Compound	Space group	System	Functional	Remark	Result
deprotonation of [Sn(C6H6O7)(H2O)] to [Sn(C6H5O7)(H2O)]⁻ and H⁺ in aqueous solution	-	ligand, in any protonation state: citrate	DLPNO-CCSD(T)/CBS//B3LYP-D4 plus ωB97M-V/SMD solvation with no outer waters and a literature proton hydration energy	the same calculation in ωB97M-V/SMD missed its lab check; the method's mean absolute error on like measurements is 4.4 log units	−log Ka at 25 °C 1.0
Br in place of one Ti atom 4.6 Å below the Si/Ti-terminated C54-TiSi2(131) surface	-	axes a < b < c, Br relaxes off the site	BEEF-vdW on rescaled rev-vdW-DF2 geometries	the same calculation in rev-vdW-DF2 missed its lab check on pure metals; a host atom moved far off its site; metastable, as a structure with a displaced host atom lies lower	substitution energy of Br for Ti (Br referenced to gas-phase HBr minus ½ H2, Ti to solid Ti) 5.81 eV
CuAu-I ordered GaInAs2	-	Ru-on-Ga substitution, M_tot = 0 μ_B at q = +1, M_tot = 1 μ_B at q = 0	r2SCAN	one charge would lose its carrier to a band; such barriers missed their lab check, and real ones can be far lower	Eb,n (classical, CC diagram, q = +1 before capture) 0.08 eV; electron capture barrier from Marcus theory (initial charge state +1) 0.08 eV; classical hole capture barrier at charge 0 from the configuration coordinate diagram 0.09 eV; Marcus barrier for hole capture in charge state 0 0.09 eV
clean InP(110) surface	-	surface In atom (bonded to 3 P, and to N of the adsorbate; 0.3 Å below the adsorbate-free surface's top heavy atom; one of 2 alike) beside the adsorbed product of the step N2H4 → NHNH2* + H* (N2H4 dissociates at a bond to H), adsorbed at an areal density of 0.68/nm²	r²SCAN on r²SCAN+rVV10 geometries	the product may have lower forms	Bader atomic charge q(In) in the electronic ground state 1.09 e; net Bader charge of the core-ionized indium atom, core-hole charge included 1.28 e; initial-state ΔBE(In 3d5/2) range across like atoms (max − min) 0.17 eV
first intermediate in the aqueous cleavage of the B-O bond of BF2-OSi(OH)3 (a cluster model of borosilicate glass) by HO2⁻ (keeping its O-O bond)	-	3 further explicit waters, etchant at 1 mol/L, associative path; at this point: adduct	B3LYP-D4/C-PCM	-	distance between the central B and the leaving O 1.438 Å
bare (-111) surface of monoclinic HfO2	-	band of the symmetric Hf-F stretch of F bonded to two Hf (mixed with the Hf-F stretch of F bonded to Hf and Mo; one mode per cell) at the reacting site after the step MoF6 → MoF5* + F*, cell area 1.3 nm²	rev-vdW-DF2	such values missed their lab check in r2SCAN+rVV10; other bonds also changed, which the equation doesn't show; the product may have lower forms; less sure, as it couples to atoms that were held	harmonic frequency 422 cm-1
gaseous Mo(EtCp)(NO)	-	name: (ethylcyclopentadienyl)(nitrosyl)molybdenum	G0W0@ωB97X-D3(BJ)//ωB97X-D3(BJ)	not checked against measurements; a ground state's spin is unsure	ionisation energy of occupied level 7, counted from the highest, degenerate levels grouped 9.5 eV; ionisation energy of occupied level 8, counted from the highest, degenerate levels grouped 10.0 eV; ionisation energy of occupied level 9, counted from the highest, degenerate levels grouped 12.4 eV; ionisation energy of occupied level 10, counted from the highest, degenerate levels grouped 12.6 eV; ionisation energy of occupied level 11, counted from the highest, degenerate levels grouped 13.5 eV; ionisation energy of occupied level 12, counted from the highest, degenerate levels grouped 13.8 eV
OH-terminated α-cristobalite SiO2(101) bearing 4.9 single Si–OH groups per square nanometer	-	Sb atom (in C4H11N2Sb; bonded to 2 N, and to O of the surface) of the adsorbed product of the step O-Sb(NMe2)2* + H → O-Sb(NMe2)(NMeCH2)* + H2 (earlier: Sb(NMe2)3 binds at O-H and loses NMe2 as HNMe2), adsorbed at an areal density of 0.61/nm²	r²SCAN on r²SCAN+rVV10 geometries	the product may have lower forms	Bader atomic charge q(Sb) in the electronic ground state 1.68 e; on-site spin magnetic moment μs of Sb (ground state, no core hole) 0.06 μ_B
amorphous GaZnO_x (Ga/Zn = 1/5)	-	O atom (neighbours Ga at 1.87 Å (which has 4 O), Zn at 1.89 Å (3 O), Zn at 1.99 Å (4 O), Zn at 2.37 Å (4 O); 2.66 Å from the defect) at an O vacancy (charge +2; the missing O was bonded to 1 Ga and 2 Zn; nearest metals Zn at 2.2 Å, Zn at 2.3 Å, Ga at 2.7 Å, Ga at 3.1 Å and Zn at 3.3 Å)	r2SCAN	such values missed their lab check; a learned potential made the glass; includes a lasting rearrangement of the glass	oxygen-17 quadrupolar coupling C_Q 3.65 MHz; electric field gradient asymmetry parameter 0.40
corundum (Al2O3)	-	Ni-on-Al substitution, charge 0, spin 1/2, about C1 symmetry, nucleus: Ni with 6 O at 1.87 to 2.01 Å, part of the defect and with the most spin	PBEsol on HSE06 geometries	not checked against measurements	NQCC of ⁶¹Ni 51.1 MHz
Cl at the coincidence interface of Cu(111) with two sheets of 2H-MoS2	-	1 solute per 1.04 nm², 19:12 surface unit cell match, twist angle 6.6°, MoS2 strain -0.2% and -0.2%	r²SCAN+rVV10	the same calculation in r2SCAN missed its lab check; an idealized interface, with no sites tried inside the MoS2; includes a transfer of charge that parted faces wouldn't have	solute-induced change in the work of separation per solute atom in the Rice-Wang model, solute on the MoS2 side after fracture (negative = embrittling) 0.31 eV; W_sep(segregated) − W_sep(clean) per unit area, solute on the MoS2 fracture surface 0.05 J/m2
the reaction CH3OH* → CH3* + OH* on Al-terminated Ni2Al3(10-11)	-	-	harmonic transition-state theory on RPBE//rev-vdW-DF2	-	decadic logarithm of the forward rate coefficient in s⁻¹ at 200 °C 5.3; decadic logarithm of the forward rate coefficient in s⁻¹ at 300 °C 6.8; decadic logarithm of the forward rate coefficient in s⁻¹ at 400 °C 7.9; lg(k_rev/s⁻¹) at 300 °C, site-normalised, unit coverages -13.7; reactive sticking coefficient at 300 °C (log10) -5.7
amorphous In-Ga-Zn oxide (In:Ga:Zn = 1:4:1)	-	Ga atom (bonded to 5 O; 3.39 Å from the defect) at an O vacancy (charge +2; the missing O was bonded to 2 Ga and 1 Zn; nearest metals Ga at 2.1 Å, Ga at 2.4 Å, Ga at 2.8 Å, Ga at 3.0 Å and Zn at 3.2 Å)	HSE06 on r²SCAN geometries	such values missed their lab check; a learned potential made the glass	nuclear quadrupole coupling constant C_Q of ⁷¹Ga -9.5 MHz
amorphous In-Ga oxide (In:Ga = 1:5)	-	O atom (bonded to 1 In and 2 Ga; 1.70 Å from the defect) at interstitial H (charge +1; as a hydroxyl; nearest metals Ga at 2.4 Å, In at 2.6 Å, Ga at 2.7 Å, Ga at 2.9 Å and Ga at 3.0 Å)	HSE06 on r²SCAN geometries	such values missed their lab check; a learned potential made the glass	oxygen-17 quadrupolar coupling C_Q -3.73 MHz
SiHCl3* dissociation to SiCl3* + H* at the (100) surface of rhodium	-	-	r²SCAN+rVV10//rev-vdW-DF2	not checked against measurements	reaction energy at infinite separation of the adsorbed species -2.08 eV
Ag	Fm-3m	Hf diffusion via vacancies, on the Ag sublattice, in a pair with one Ag vacancy	optB86b-vdW on r²SCAN geometries	the same calculation in r2SCAN missed its lab check on differences between solutes	intrinsic diffusion activation energy (equilibrium vacancies) 1.92 eV; activation energy of diffusion at a fixed vacancy concentration 0.97 eV
gas-phase Ir(C2H4)(acac) + CH3CH2I oxidative addition yielding Ir(C2H4)(C2H5)(acac)I	-	acac: acetylacetonate	r²SCAN-D4//ωB97X-D3(BJ)	the same calculation in ωB97M-V missed its lab check on activation energies; backside and radical paths weren't searched	enthalpic barrier at 298 K from infinitely separated reactants along the singlet reaction path -64.3 kJ mol⁻¹
cubic Y2O3	Ia-3	Sc-on-Y substitution, Y sublattice position coordinated by 6 O atoms, mean separation 2.28 Å, total spin magnetization 1 μB (charge state +1), 0 μB (charge state 0)	DD-r²SCAN + one-dimensional multiphonon theory with HSE06 coupling	the host also self-traps holes; from an extrapolated curve; such values missed their lab check badly, and real capture can be far faster	hole capture cross-section σp at 300 K via direct multiphonon emission, defect charge q = 0 before capture 6.2e-15 cm²
ZrHfO4	Pc	Ga–H defect pair (Ga_Hf–H_i), polar orthorhombic phase, Hf and Zr in alternate (001) planes, charge +1, spin 1/2, about C1 symmetry, nucleus: Zr with 7 O at 2.04 to 2.28 Å, 2.14 Å from the atom with the most spin	HSE06	a lower, rearranged state exists; the isotropic part lacks core polarization	⁹¹Zr anisotropic hyperfine coupling constant b (A∥ = a + 2b) -0.36 MHz
C on O's site with added H near the interface of amorphous HfO2 on amorphous InGaZnO4	-	3.1 Å into the amorphous InGaZnO4 from interface 1	HSE06	one site in one model; includes a wider rearrangement of the stack; an unsure charge correction; the passivant doesn't stay bonded at the defect; its depth differs with its charge; not checked against measurements	Eb (positive if bound) vs. interstitial H 5.8 Å into amorphous InGaZnO4, EF at the valence band maximum of amorphous InGaZnO4 0.17 eV; binding energy (positive if bound) relative to interstitial H 5.8 Å into the amorphous InGaZnO4, Fermi level at mid-gap of amorphous InGaZnO4 0.17 eV; H binding energy relative to interstitial H 5.8 Å into a-InGaZnO4, positive if bound, EF at the CBM of a-InGaZnO4 0.17 eV
HCOOH adsorbed on Mo(321) already carrying 3.0 (CH3)3CN adsorbates per square nanometre	-	surface cell area 1.67 nm²	RPBE//rev-vdW-DF2	the same calculation in rev-vdW-DF2 missed its lab check on clean surfaces; the layer rearranges into a lower form than its reference; the search may have missed a lower arrangement of the layer; the clean surface's cell may differ in width	change in adsorbate binding energy from the clean surface (positive = weakened, negative = strengthened) 1.08 eV
rhombohedral perovskite AlLaO3	-	Ag diffusing interstitially, path: the lowest for long-range travel, charge +2	HSE06	not checked against measurements	migration energy 1.87 eV
conversion of Si(NH2)(NHSiH3)3 and H2O2 to SiH3(NH2) and Si(NH2)(OOH)(NHSiH3)2 in an aqueous medium	-	purely implicit solvation in pure water, undissociated molecules at 1 M	r²SCAN-D4/SMD//B3LYP-D4	checked against only a few measurements	Gibbs free energy change for the reaction at 25 °C -29.6 kJ mol⁻¹
Si	P6_3/mmc	hexagonal-diamond structure, in tension along [2-1-10], other stresses relaxed	r2SCAN	-	Cauchy stress at 26.2% tensile strain 21.7 GPa
shorted MIM capacitor with a monoclinic (P21/c) ZrO2(001) dielectric and Rh(110) electrodes	-	single-domain abrupt model, 8 cation planes, clamped to the polar phase's lattice, twofold axis a along the polar phase's long axis, fcc Rh strained to the film	RPBE on r²SCAN+rVV10 geometries	not checked against measurements	total energy of the capacitor minus that of its polar-film counterpart -96 meV per formula unit; interface and electrostatic-field part of the energy difference from the polar capacitor -0.24 J/m2
polar orthorhombic (Pca21) Hf0.5Zr0.5O2 with Al on 3.12% of the cation sites, Gd on 3.12% of the cation sites and compensating vacancies on 1.56% of the O sites	-	stress-free, one quasi-random Hf15Zr15AlGdO63 cell	PBEsol	-	mean strain-clamped static permittivity, electronic plus ionic 24.5; εa at fixed strain (static, long axis) 20.6; static relative permittivity εr along the b axis at constant strain 26.6; static dielectric tensor component ε33 at fixed strain, with 3 along the polar axis c 26.3
surface reaction MoNBr2(ads) + H(ads) → MoNBr(ads) + HBr(ads) on Mo/N-terminated β-Mo2N(001)	-	-	harmonic transition-state theory on rev-vdW-DF2	this method missed its lab check on barriers; no saddle, and the path may rise further	base-10 logarithm of the per-site forward rate constant in s⁻¹ at 200 °C and unit coverages -11.9; base-10 logarithm of the per-site forward rate constant in s⁻¹ at 300 °C and unit coverages -7.3; base-10 logarithm of the per-site forward rate constant in s⁻¹ at 400 °C and unit coverages -4.2; lg(k_rev/s⁻¹) at 300 °C, site-normalised, unit coverages 7.5
aqueous cleavage of the Si-Si bond of SiF3-SiH2PH2 (a cluster model of phosphorus-doped silicon) by water	-	3 additional explicit water molecules, pure water, associative mechanism	LC-ωPBE-D3(BJ)/SMD//B3LYP-D4	this method missed its lab check	overall free-energy barrier ΔG‡ (25 °C, largest climb from the reactants or any earlier minimum) 103.4 kJ mol⁻¹; lg(k/s⁻¹) per bond from Eyring theory in pure H2O at 25 °C -5.3
amorphous Ta3N5	-	one He atom, at one cell's lowest site, centred 2.39 Å from the nearest atom of the undisturbed glass, closest contact He to N 2.46 Å	r²SCAN+rVV10	not checked against measurements; a learned potential made the glass; bonds of the glass change; counted from a lower form of the glass	E(host + dissolved gas) − E(host) − E(free gas) 0.30 eV; zero-point energy (ZPE) contribution to the energy of solution 0.06 eV
zinc-blende GaAs	F-43m	Pd on Ga's site, net spin 2 μB at charge -1 and 1 μB at charge -2	HSE06	the spin is unsure	double acceptor level (−1/−2) above Ev 1.09 eV; double acceptor level (−1/−2) below Ec 0.26 eV
amorphous GaZnO_x (Ga/Zn = 2/1)	-	Ga atom (bonded to 4 O; 3.54 Å from the defect) at an O vacancy with one H 3.4 Å away (charge +1; as H on metal; the missing O was bonded to 2 Ga and 1 Zn; the metals nearest to the vacant site are Ga at 1.7 Å, Ga at 2.0 Å, Zn at 2.1 Å, Ga at 3.3 Å and Zn at 3.4 Å)	r2SCAN	not checked against measurements; a learned potential made the glass; without the cell's charged background, about 0.2 eV higher per unit of positive charge; with the core hole its sign may differ	initial-state Ga 1s binding energy relative to the average for gallium in the defect-free film -0.13 eV; initial-state Ga 1s core-level binding energy shift relative to the same atom in the defect-free structure 0.04 eV
the aqueous conversion of [Mn(C2H7NO)(OH)(H2O)3]⁺ (octahedral, sextet, ligand bound by 1 alcohol OH and 1 amine N, protonated at coordinated alcohol O) to [Mn(C2H7NO)(OH)(H2O)4]⁺ (octahedral, sextet, ligand bound by 1 amine N, protonated at alcohol O)	-	balanced by liquid water; ligand, in any protonation state: ethanolamine	ωB97M-V/SMD//B3LYP-D4 with 12 explicit outer waters and a learned potential's vibrations	not checked against measurements; unsure by about 10 kJ/mol	standard Gibbs free energy change at 25 °C 9.0 kJ mol⁻¹